Relaxed structures from a DFT study of the reaction O-AlEt2* + OH → O-AlEt(OH)* + Et (ligand's substitution by a radical; following O-H* + AlEt3 → O-AlEt2* + C2H6; the grafted Al is bonded to one O and one OH of the surface) on hydroxylated α-Al2O3(0001), with 15.3 bridging OH per nm²

They can include metastable forms and reference structures, such as a clean host or a free molecule. Learned potentials proposed many of the starting structures, and made any amorphous part.

A slab (Al50C4H31O85, net moment 1 μB), relaxed in r2SCAN+rVV10 with the first 35 atoms held:
170
Lattice="12.5758 0 0 -6.2879 10.891 0 0 0 25" pbc="T T F"
Al 0.001 0 6
Al 8.085 1.556 6
Al 3.594 3.112 6
Al -0.897 4.668 6
Al 7.187 6.224 6
Al 2.696 7.78 6
Al -1.796 9.335 6
O 11.002 0.59 6.137
O 1.299 1.069 6.137
O 3.871 1.453 6.137
O 6.511 2.146 6.137
O 9.383 2.625 6.137
O -0.621 3.009 6.137
O 2.019 3.702 6.137
O 4.892 4.181 6.137
O 7.464 4.565 6.137
O -2.472 5.258 6.137
O 0.401 5.737 6.137
O 2.972 6.121 6.137
O 5.612 6.814 6.137
O -4.091 7.293 6.137
O -1.519 7.677 6.137
O 1.121 8.369 6.137
O 3.994 8.848 6.137
O 6.565 9.233 6.137
O -3.37 9.925 6.137
O -0.498 10.404 6.137
O 2.074 10.788 6.137
Al 5.39 1.038 7.002
Al 0.899 2.594 7.002
Al 8.984 4.149 7.002
Al 4.492 5.705 7.002
Al 0.001 7.261 7.002
Al -4.49 8.817 7.002
Al 3.594 10.373 7.002
Al 2.696 0.519 7.28
Al 10.78 2.075 7.281
Al 6.289 3.631 7.281
Al 1.798 5.188 7.282
Al -2.694 6.742 7.28
Al 5.389 8.299 7.281
Al 0.899 9.854 7.281
O 4.274 0.065 8.278
O 6.789 0.559 8.278
O 9.598 0.933 8.281
O -0.216 1.623 8.279
O 2.298 2.116 8.278
O 5.107 2.489 8.279
O 7.869 3.177 8.282
O 10.381 3.672 8.278
O 0.616 4.046 8.28
O 3.378 4.735 8.283
O 5.891 5.225 8.275
O 8.7 5.601 8.28
O -1.112 6.285 8.28
O 1.4 6.781 8.281
O 4.205 7.155 8.285
O 6.97 7.845 8.279
O -3.094 8.339 8.275
O -0.282 8.71 8.276
O 2.479 9.402 8.279
O 4.993 9.895 8.278
O -4.775 10.27 8.278
Al 0 0.003 9.148
Al -0.896 4.665 9.149
Al 7.186 6.221 9.147
Al -1.793 9.332 9.147
Al 8.086 1.553 9.155
Al 3.595 3.112 9.15
Al 2.693 7.783 9.161
Al 5.389 1.035 9.61
Al 0.901 2.602 9.614
Al 8.981 4.147 9.61
Al 4.485 5.706 9.614
Al 0.003 7.26 9.612
Al -4.494 8.819 9.606
Al 3.588 10.372 9.613
O -1.531 7.89 10.449
O 8.361 0.118 10.469
O 11.186 0.478 10.468
O 1.111 0.969 10.467
O 3.87 1.675 10.461
O 6.697 2.031 10.469
O 9.197 2.52 10.47
O -0.629 3.232 10.455
O 2.211 3.592 10.47
O 4.712 4.076 10.465
O 7.466 4.787 10.466
O -2.289 5.145 10.472
O 0.218 5.633 10.48
O 2.966 6.34 10.484
O 5.803 6.698 10.458
O 8.295 7.19 10.463
O 1.311 8.257 10.464
O 3.805 8.743 10.464
O 6.565 9.458 10.459
O -3.19 9.812 10.464
O -0.688 10.296 10.456
Al 2.696 0.517 11.378
Al 10.78 2.076 11.382
Al 6.294 3.626 11.384
Al 1.808 5.197 11.43
Al -2.706 6.742 11.375
Al 5.392 8.299 11.366
Al 0.897 9.846 11.395
Al 12.551 0.018 11.72
Al 8.063 1.566 11.731
Al 3.579 3.127 11.715
Al -0.915 4.69 11.715
Al 7.163 6.242 11.719
Al 2.669 7.777 11.745
Al -1.819 9.359 11.715
O 0.63 4.201 12.534
H -0.616 6.923 12.474
O 4.251 7.311 12.526
O -0.28 8.886 12.522
O 6.934 0.438 12.603
H 4.831 0.587 12.644
O 9.612 1.105 12.568
O -0.42 1.544 12.626
O 2.455 1.998 12.621
H 0.345 2.143 12.622
O 5.12 2.651 12.565
O 7.667 3.095 12.632
O -2.033 3.567 12.619
H 8.425 3.704 12.65
O 3.184 4.633 12.636
O 6.052 5.107 12.625
O 8.709 5.773 12.572
O -1.289 6.234 12.622
O 6.768 7.767 12.625
O -2.935 8.219 12.61
H 7.523 8.381 12.645
O 2.282 9.308 12.641
O 5.143 9.776 12.609
O -4.769 10.436 12.565
O -2.223 10.88 12.62
H 3.92 5.267 12.655
O 1.587 6.668 12.689
H 3.036 9.922 12.652
H 2.896 1.671 13.411
H -1.63 3.259 13.434
H 6.491 4.796 13.421
H 4.504 7.49 13.429
H -2.516 7.947 13.431
H 5.552 9.475 13.424
H 7.252 0.122 13.451
H 9.774 1.351 13.478
H 5.277 2.925 13.468
H 0.861 4.2 13.461
H 8.856 6.077 13.467
H -0.129 8.9 13.479
H -4.604 10.706 13.468
Al 1.121 6.633 14.333
H 2.069 3.458 14.752
H 3.07 8.059 14.813
H 3.653 6.301 14.978
O 0.289 8.037 14.953
H -0.185 4.659 15.206
C 3.128 7.149 15.411
C 0.787 5.067 15.522
C 1.809 3.941 15.697
H -0.175 7.977 15.787
H 2.75 4.321 16.105
H 1.45 3.165 16.38
H 0.585 5.528 16.498
C 3.024 7.268 16.884
H 2.265 7.995 17.174
H 3.978 7.617 17.305
H 2.804 6.311 17.36

A slab (Al50C4H31O85, net moment 1 μB), relaxed in r2SCAN+rVV10 with the first 35 atoms held:
170
Lattice="12.5758 0 0 -6.2879 10.891 0 0 0 25" pbc="T T F"
Al 0.001 0 6
Al 8.085 1.556 6
Al 3.594 3.112 6
Al -0.897 4.668 6
Al 7.187 6.224 6
Al 2.696 7.78 6
Al -1.796 9.335 6
O 11.002 0.59 6.137
O 1.299 1.069 6.137
O 3.871 1.453 6.137
O 6.511 2.146 6.137
O 9.383 2.625 6.137
O -0.621 3.009 6.137
O 2.019 3.702 6.137
O 4.892 4.181 6.137
O 7.464 4.565 6.137
O -2.472 5.258 6.137
O 0.401 5.737 6.137
O 2.972 6.121 6.137
O 5.612 6.814 6.137
O -4.091 7.293 6.137
O -1.519 7.677 6.137
O 1.121 8.369 6.137
O 3.994 8.848 6.137
O 6.565 9.233 6.137
O -3.37 9.925 6.137
O -0.498 10.404 6.137
O 2.074 10.788 6.137
Al 5.39 1.038 7.002
Al 0.899 2.594 7.002
Al 8.984 4.149 7.002
Al 4.492 5.705 7.002
Al 0.001 7.261 7.002
Al -4.49 8.817 7.002
Al 3.594 10.373 7.002
Al 2.695 0.519 7.282
Al 10.78 2.073 7.281
Al 6.29 3.63 7.281
Al 1.797 5.189 7.281
Al -2.695 6.743 7.278
Al 5.39 8.299 7.282
Al 0.9 9.854 7.28
O 4.275 0.067 8.282
O 6.788 0.558 8.277
O 9.598 0.932 8.278
O -0.213 1.621 8.277
O 2.298 2.122 8.288
O 5.108 2.491 8.284
O 7.868 3.175 8.281
O 10.378 3.669 8.272
O 0.62 4.047 8.285
O 3.38 4.73 8.285
O 5.89 5.222 8.281
O 8.698 5.599 8.277
O -1.118 6.288 8.272
O 1.401 6.783 8.279
O 4.207 7.153 8.281
O 6.971 7.845 8.279
O -3.094 8.34 8.275
O -0.284 8.712 8.278
O 2.477 9.399 8.28
O 4.993 9.894 8.276
O -4.774 10.271 8.278
Al -0.907 4.665 9.144
Al 7.189 6.222 9.148
Al 0.001 0.001 9.15
Al 8.088 1.549 9.152
Al 3.6 3.112 9.154
Al 2.697 7.781 9.162
Al -1.798 9.334 9.151
Al 5.39 1.031 9.612
Al 0.898 2.6 9.618
Al 8.979 4.144 9.611
Al 4.494 5.706 9.61
Al -0.01 7.273 9.602
Al -4.492 8.817 9.61
Al 3.591 10.367 9.614
O -0.634 3.229 10.442
O 0.193 5.642 10.445
O 8.36 0.113 10.465
O 11.189 0.476 10.464
O 1.119 0.972 10.47
O 3.866 1.677 10.464
O 6.699 2.026 10.464
O 9.195 2.514 10.466
O 2.222 3.613 10.501
O 4.701 4.081 10.496
O 7.462 4.784 10.465
O -2.293 5.139 10.463
O 2.974 6.322 10.467
O 5.805 6.7 10.457
O 8.301 7.185 10.462
O -1.53 7.897 10.451
O 1.307 8.238 10.475
O 3.802 8.736 10.459
O 6.568 9.461 10.458
O -3.187 9.812 10.466
O -0.683 10.293 10.464
Al 1.737 5.225 11.34
Al 2.699 0.509 11.391
Al 10.781 2.069 11.386
Al 6.306 3.616 11.377
Al -2.689 6.734 11.386
Al 5.393 8.306 11.371
Al 0.904 9.837 11.395
Al 12.557 0.025 11.724
Al 8.067 1.561 11.728
Al 3.58 3.105 11.732
Al -0.92 4.673 11.718
Al 7.167 6.249 11.716
Al -1.814 9.345 11.721
Al 2.666 7.76 11.757
O 5.137 2.631 12.548
O 0.641 4.194 12.499
O 4.26 7.338 12.53
O -0.271 8.86 12.541
O 6.938 0.432 12.61
H 4.836 0.578 12.643
O 9.609 1.093 12.565
O -0.42 1.547 12.62
O 2.457 2.001 12.626
H 0.324 2.174 12.635
O 7.664 3.093 12.626
O -2.044 3.55 12.606
O 6.03 5.109 12.606
O 8.701 5.762 12.567
O -1.315 6.199 12.614
H -0.56 6.81 12.65
O 6.771 7.769 12.619
O -2.938 8.214 12.609
H 7.529 8.377 12.649
O 2.275 9.302 12.634
O 5.143 9.787 12.602
O -4.765 10.437 12.567
O -2.216 10.869 12.623
H 8.422 3.702 12.651
H 4.228 5.088 12.675
O 1.698 6.564 12.695
H 3.037 9.905 12.652
O 3.358 4.631 12.811
H 7.299 0.13 13.447
H -1.666 3.287 13.449
H 6.414 4.825 13.44
H 4.464 7.552 13.44
H -2.545 7.942 13.443
H 5.513 9.496 13.439
H 9.788 1.327 13.475
H 2.839 1.704 13.456
H 5.342 2.8 13.467
H 0.718 4.291 13.473
H 8.872 6.022 13.472
H -0.122 8.998 13.481
H -4.6 10.674 13.478
Al 2.5 5.755 14.042
O 1.278 4.84 14.914
H 4.85 6.229 14.91
H 1.175 8.4 14.886
H 3.75 8.622 15
H -0.246 7.232 15.066
C 3.855 6.439 15.328
C 0.294 8.094 15.442
H 1.477 4.433 15.755
C 3.819 7.897 15.82
H 3.793 5.786 16.21
H 2.943 8.077 16.446
H 4.699 8.161 16.416
C 0.055 8.594 16.815
H 0.478 9.588 16.973
H -1.01 8.63 17.058
H 0.515 7.933 17.566

A slab (Al50C4H31O85, net moment 1 μB), relaxed in r2SCAN+rVV10 with the first 35 atoms held:
170
Lattice="12.5758 0 0 -6.2879 10.891 0 0 0 25" pbc="T T F"
Al 0.001 0 6
Al 8.085 1.556 6
Al 3.594 3.112 6
Al -0.897 4.668 6
Al 7.187 6.224 6
Al 2.696 7.78 6
Al -1.796 9.335 6
O 11.002 0.59 6.137
O 1.299 1.069 6.137
O 3.871 1.453 6.137
O 6.511 2.146 6.137
O 9.383 2.625 6.137
O -0.621 3.009 6.137
O 2.019 3.702 6.137
O 4.892 4.181 6.137
O 7.464 4.565 6.137
O -2.472 5.258 6.137
O 0.401 5.737 6.137
O 2.972 6.121 6.137
O 5.612 6.814 6.137
O -4.091 7.293 6.137
O -1.519 7.677 6.137
O 1.121 8.369 6.137
O 3.994 8.848 6.137
O 6.565 9.233 6.137
O -3.37 9.925 6.137
O -0.498 10.404 6.137
O 2.074 10.788 6.137
Al 5.39 1.038 7.002
Al 0.899 2.594 7.002
Al 8.984 4.149 7.002
Al 4.492 5.705 7.002
Al 0.001 7.261 7.002
Al -4.49 8.817 7.002
Al 3.594 10.373 7.002
Al 2.696 0.518 7.281
Al 10.779 2.072 7.282
Al 6.289 3.63 7.281
Al 1.8 5.191 7.279
Al -2.695 6.744 7.278
Al 5.387 8.298 7.282
Al 0.901 9.853 7.284
O 4.27 0.066 8.281
O 6.787 0.559 8.279
O 9.598 0.936 8.28
O -0.216 1.624 8.283
O 2.296 2.115 8.283
O 5.105 2.486 8.279
O 7.873 3.177 8.285
O 10.386 3.674 8.286
O 0.619 4.042 8.275
O 3.377 4.73 8.278
O 5.893 5.222 8.274
O 8.704 5.6 8.285
O -1.115 6.286 8.273
O 1.4 6.783 8.276
O 4.21 7.154 8.278
O 6.97 7.845 8.277
O -3.094 8.339 8.278
O -0.288 8.71 8.277
O 2.48 9.402 8.279
O 4.992 9.896 8.275
O -4.778 10.27 8.282
Al 3.596 3.114 9.148
Al -0.883 4.673 9.128
Al 7.182 6.22 9.147
Al 12.568 0 9.151
Al 8.086 1.55 9.159
Al 2.7 7.783 9.174
Al -1.796 9.333 9.154
Al 5.387 1.035 9.615
Al 0.905 2.592 9.61
Al 8.983 4.144 9.614
Al 4.49 5.707 9.61
Al 0.013 7.266 9.603
Al -4.504 8.824 9.604
Al 3.584 10.364 9.618
O 2.978 6.345 10.45
O 8.359 0.126 10.466
O 11.183 0.474 10.47
O 1.105 0.96 10.471
O 3.856 1.678 10.468
O 6.696 2.034 10.468
O 9.206 2.525 10.477
O -0.615 3.223 10.471
O 2.191 3.6 10.483
O 4.714 4.07 10.456
O 7.473 4.788 10.471
O -2.279 5.157 10.489
O 0.218 5.62 10.454
O 5.806 6.691 10.459
O 8.288 7.194 10.457
O -1.529 7.866 10.457
O 1.31 8.262 10.452
O 3.805 8.74 10.466
O 6.553 9.447 10.463
O -3.191 9.8 10.473
O -0.697 10.293 10.458
Al -2.741 6.755 11.339
Al 2.684 0.513 11.379
Al 10.784 2.064 11.397
Al 6.295 3.622 11.393
Al 1.838 5.244 11.405
Al 5.371 8.276 11.393
Al 0.9 9.846 11.406
Al 8.065 1.566 11.738
Al 3.585 3.135 11.706
Al -0.897 4.66 11.669
Al 7.161 6.234 11.724
Al -1.812 9.373 11.735
Al 6.247 10.866 11.722
Al 2.646 7.775 11.786
H -0.657 7.031 12.321
O 4.23 7.305 12.53
O -0.275 8.907 12.515
O 4.033 0.01 12.618
O 6.923 0.451 12.594
O 9.618 1.118 12.574
O -0.419 1.504 12.64
H 0.432 1.962 12.63
O 2.375 2.054 12.608
O 5.107 2.645 12.568
O 7.665 3.095 12.631
O -1.997 3.578 12.623
O 3.186 4.629 12.611
O 6.052 5.103 12.616
O 8.739 5.784 12.567
O 1.578 6.644 12.629
O 6.773 7.755 12.624
O -2.875 8.178 12.626
H 7.512 8.384 12.643
O 2.274 9.33 12.626
O 5.123 9.756 12.608
H 3.043 9.923 12.645
O -4.769 10.429 12.557
H 4.798 0.61 12.664
H 8.416 3.711 12.661
O 0.614 4.382 12.679
H 3.9 5.283 12.68
O -1.095 6.224 12.683
H 1.053 3.595 13.024
H 7.197 0.12 13.451
H 9.774 1.323 13.495
H 2.723 1.782 13.463
H 5.258 2.907 13.476
H -1.609 3.297 13.455
H 6.433 4.821 13.451
H 8.854 6.122 13.456
H 4.394 7.35 13.479
H -2.444 7.941 13.456
H -0.106 8.67 13.462
H 5.45 9.451 13.457
H -4.574 10.598 13.478
Al 0.483 6.114 13.903
O -0.092 7.636 14.692
H 0.768 2.909 14.987
H 2.361 3.662 15.025
H 2.636 8.47 15.038
H 3.506 6.101 15.087
C 1.388 3.635 15.526
C 0.741 5.023 15.549
C 4.044 6.93 15.533
H 0.183 7.791 15.595
C 3.338 8.198 15.832
H 5.033 6.734 15.927
H -0.25 4.949 16.022
H 4.031 9.029 15.986
H 1.308 5.661 16.244
H 1.544 3.219 16.527
H 2.749 8.113 16.759

A slab (Al50C2H26O85), relaxed in r2SCAN+rVV10 with the first 35 atoms held:
163
Lattice="12.5758 0 0 -6.2879 10.891 0 0 0 25" pbc="T T F"
Al 0.001 0 6
Al 8.085 1.556 6
Al 3.594 3.112 6
Al -0.897 4.668 6
Al 7.187 6.224 6
Al 2.696 7.78 6
Al -1.796 9.335 6
O 11.002 0.59 6.137
O 1.299 1.069 6.137
O 3.871 1.453 6.137
O 6.511 2.146 6.137
O 9.383 2.625 6.137
O -0.621 3.009 6.137
O 2.019 3.702 6.137
O 4.892 4.181 6.137
O 7.464 4.565 6.137
O -2.472 5.258 6.137
O 0.401 5.737 6.137
O 2.972 6.121 6.137
O 5.612 6.814 6.137
O -4.091 7.293 6.137
O -1.519 7.677 6.137
O 1.121 8.369 6.137
O 3.994 8.848 6.137
O 6.565 9.233 6.137
O -3.37 9.925 6.137
O -0.498 10.404 6.137
O 2.074 10.788 6.137
Al 5.39 1.038 7.002
Al 0.899 2.594 7.002
Al 8.984 4.149 7.002
Al 4.492 5.705 7.002
Al 0.001 7.261 7.002
Al -4.49 8.817 7.002
Al 3.594 10.373 7.002
Al 2.694 0.519 7.283
Al 10.78 2.073 7.28
Al 6.29 3.63 7.281
Al 1.797 5.188 7.281
Al -2.695 6.743 7.278
Al 5.39 8.299 7.282
Al 0.9 9.854 7.28
O 4.275 0.068 8.284
O 6.788 0.557 8.277
O 9.598 0.93 8.278
O -0.213 1.621 8.277
O 2.298 2.122 8.289
O 5.108 2.491 8.285
O 7.868 3.174 8.281
O 10.378 3.67 8.271
O 0.62 4.047 8.284
O 3.381 4.729 8.284
O 5.89 5.222 8.282
O 8.697 5.599 8.276
O -1.12 6.29 8.271
O 1.4 6.783 8.278
O 4.208 7.153 8.28
O 6.971 7.845 8.279
O -3.093 8.34 8.277
O -0.285 8.713 8.279
O 2.477 9.398 8.279
O 4.993 9.893 8.276
O -4.773 10.27 8.279
Al -0.908 4.665 9.141
Al 7.19 6.223 9.148
Al 0.002 0.001 9.151
Al 8.088 1.548 9.151
Al 3.601 3.111 9.158
Al 2.698 7.78 9.16
Al -1.8 9.336 9.154
Al 5.389 1.032 9.614
Al 0.899 2.599 9.619
Al 8.978 4.143 9.61
Al 4.495 5.705 9.61
Al -0.013 7.275 9.599
Al -4.492 8.818 9.613
Al 3.593 10.365 9.613
O -0.637 3.227 10.438
O 0.184 5.642 10.435
O 8.362 0.111 10.463
O 11.189 0.474 10.462
O 1.119 0.971 10.47
O 3.866 1.68 10.468
O 6.7 2.025 10.463
O 9.196 2.513 10.464
O 2.225 3.618 10.499
O 4.703 4.082 10.499
O 7.461 4.784 10.464
O -2.296 5.139 10.464
O 2.973 6.32 10.463
O 5.802 6.7 10.461
O 8.302 7.185 10.462
O -1.526 7.901 10.459
O 1.305 8.237 10.473
O 3.802 8.734 10.46
O 6.567 9.459 10.46
O -3.185 9.814 10.469
O -0.68 10.294 10.469
Al 1.722 5.226 11.321
Al 2.7 0.513 11.401
Al 10.781 2.067 11.383
Al 6.309 3.614 11.38
Al -2.689 6.735 11.387
Al 5.391 8.303 11.378
Al 0.91 9.836 11.389
Al 12.558 0.023 11.725
Al 8.069 1.561 11.725
Al 3.585 3.115 11.74
Al -0.925 4.67 11.717
Al 7.169 6.249 11.715
Al -1.811 9.348 11.726
Al 2.661 7.752 11.754
O 5.141 2.625 12.549
O 0.638 4.19 12.487
O 4.252 7.336 12.545
O 6.947 0.427 12.613
O 9.61 1.09 12.562
O -0.421 1.547 12.617
O 2.449 2.013 12.613
H 0.323 2.174 12.631
O 7.667 3.091 12.624
O -2.046 3.547 12.607
O 6.034 5.106 12.602
O 8.702 5.762 12.566
O -1.316 6.195 12.616
O 6.773 7.768 12.618
O -2.938 8.216 12.608
H 7.531 8.376 12.646
O -0.267 8.856 12.563
O 2.272 9.295 12.629
O 5.144 9.784 12.606
O -4.765 10.441 12.571
O -2.216 10.869 12.628
H 4.824 0.593 12.652
H 8.426 3.699 12.652
H 4.267 5.089 12.693
O 1.684 6.546 12.671
H -0.557 6.801 12.662
H 3.037 9.895 12.652
O 3.395 4.636 12.842
H 7.344 0.139 13.438
H -1.66 3.273 13.443
H 6.4 4.833 13.447
H -2.554 7.935 13.442
H 5.525 9.495 13.439
H 9.792 1.326 13.471
H 2.754 1.776 13.491
H 5.337 2.8 13.469
H 0.733 4.279 13.461
H 8.871 6.012 13.474
H 4.39 7.614 13.451
H -0.085 9.09 13.472
H -4.598 10.675 13.483
Al 2.495 5.75 14.025
H 5.617 6.538 14.811
O 1.46 4.607 14.882
H 3.49 7.855 15.192
C 3.513 6.773 15.387
H 1.075 4.853 15.722
C 4.961 6.329 15.661
H 5.016 5.252 15.853
H 2.942 6.664 16.319
H 5.398 6.828 16.532

A slab (Al50C2H26O85), relaxed in r2SCAN+rVV10 with the first 35 atoms held:
163
Lattice="12.5758 0 0 -6.2879 10.891 0 0 0 25" pbc="T T F"
Al 0.001 0 6
Al 8.085 1.556 6
Al 3.594 3.112 6
Al -0.897 4.668 6
Al 7.187 6.224 6
Al 2.696 7.78 6
Al -1.796 9.335 6
O 11.002 0.59 6.137
O 1.299 1.069 6.137
O 3.871 1.453 6.137
O 6.511 2.146 6.137
O 9.383 2.625 6.137
O -0.621 3.009 6.137
O 2.019 3.702 6.137
O 4.892 4.181 6.137
O 7.464 4.565 6.137
O -2.472 5.258 6.137
O 0.401 5.737 6.137
O 2.972 6.121 6.137
O 5.612 6.814 6.137
O -4.091 7.293 6.137
O -1.519 7.677 6.137
O 1.121 8.369 6.137
O 3.994 8.848 6.137
O 6.565 9.233 6.137
O -3.37 9.925 6.137
O -0.498 10.404 6.137
O 2.074 10.788 6.137
Al 5.39 1.038 7.002
Al 0.899 2.594 7.002
Al 8.984 4.149 7.002
Al 4.492 5.705 7.002
Al 0.001 7.261 7.002
Al -4.49 8.817 7.002
Al 3.594 10.373 7.002
Al 2.695 0.519 7.283
Al 10.78 2.073 7.28
Al 6.29 3.631 7.281
Al 1.797 5.188 7.281
Al -2.695 6.743 7.278
Al 5.39 8.299 7.282
Al 0.9 9.854 7.28
O 4.275 0.068 8.283
O 6.788 0.557 8.277
O 9.598 0.931 8.277
O -0.213 1.621 8.277
O 2.298 2.122 8.288
O 5.108 2.491 8.285
O 7.868 3.175 8.281
O 10.378 3.67 8.271
O 0.62 4.047 8.284
O 3.381 4.729 8.284
O 5.89 5.222 8.281
O 8.697 5.599 8.277
O -1.119 6.289 8.272
O 1.4 6.783 8.278
O 4.207 7.152 8.28
O 6.971 7.845 8.279
O -3.093 8.34 8.276
O -0.285 8.713 8.28
O 2.476 9.399 8.279
O 4.993 9.893 8.276
O -4.773 10.27 8.279
Al -0.908 4.665 9.142
Al 7.189 6.223 9.149
Al 0.002 0.001 9.151
Al 8.088 1.549 9.151
Al 3.6 3.112 9.156
Al 2.697 7.78 9.162
Al -1.8 9.335 9.154
Al 5.389 1.032 9.613
Al 0.899 2.599 9.619
Al 8.977 4.144 9.611
Al 4.494 5.705 9.611
Al -0.011 7.274 9.6
Al -4.492 8.818 9.612
Al 3.593 10.365 9.613
O -0.636 3.228 10.439
O 0.187 5.643 10.439
O 8.362 0.113 10.461
O 11.189 0.475 10.462
O 1.119 0.97 10.47
O 3.866 1.678 10.466
O 6.7 2.026 10.463
O 9.195 2.514 10.464
O 2.224 3.616 10.499
O 4.703 4.081 10.498
O 7.461 4.785 10.466
O -2.296 5.14 10.463
O 2.971 6.32 10.464
O 5.804 6.7 10.459
O 8.302 7.185 10.463
O -1.525 7.9 10.459
O 1.305 8.236 10.474
O 3.802 8.734 10.458
O 6.568 9.46 10.459
O -3.185 9.812 10.469
O -0.68 10.294 10.468
Al 1.726 5.226 11.328
Al 2.699 0.51 11.4
Al 10.781 2.068 11.383
Al 6.308 3.615 11.38
Al -2.69 6.735 11.388
Al 5.392 8.306 11.375
Al 0.91 9.837 11.386
Al 12.558 0.025 11.725
Al 8.067 1.562 11.725
Al 3.584 3.107 11.735
Al -0.925 4.671 11.715
Al 7.167 6.251 11.717
Al -1.809 9.346 11.726
Al 2.664 7.753 11.758
O 5.141 2.624 12.547
O 0.637 4.194 12.493
O 4.259 7.338 12.531
O 6.946 0.428 12.613
O 9.609 1.092 12.562
O -0.422 1.548 12.618
O 2.449 2.007 12.613
H 0.322 2.176 12.634
O 7.666 3.093 12.624
O -2.047 3.548 12.606
O 6.03 5.11 12.61
O 8.701 5.763 12.567
O -1.317 6.195 12.616
O 6.771 7.77 12.619
O -2.937 8.215 12.61
H 7.527 8.38 12.649
O -0.264 8.854 12.562
O 2.274 9.303 12.619
O 5.139 9.788 12.6
H 3.04 9.901 12.637
O -4.766 10.438 12.57
O -2.215 10.867 12.628
H 4.826 0.591 12.651
H 8.426 3.7 12.65
H 4.259 5.078 12.69
O 1.699 6.548 12.687
H -0.56 6.803 12.664
O 3.386 4.624 12.832
H 7.345 0.137 13.437
H -1.664 3.277 13.444
H 6.414 4.828 13.445
H 4.449 7.528 13.45
H -2.552 7.934 13.443
H 5.497 9.499 13.443
H 9.793 1.321 13.472
H 2.762 1.764 13.487
H 5.336 2.795 13.467
H 0.708 4.299 13.467
H 8.871 6.017 13.474
H -0.081 9.086 13.473
H -4.6 10.672 13.483
Al 2.505 5.729 14.033
O 1.414 4.646 14.892
H 3.26 8.757 14.91
H 4.706 6.631 15.118
C 3.638 6.643 15.382
H 1.081 4.871 15.759
C 3.222 8.075 15.764
H 2.187 8.103 16.12
H 3.588 6.014 16.282
H 3.843 8.499 16.56
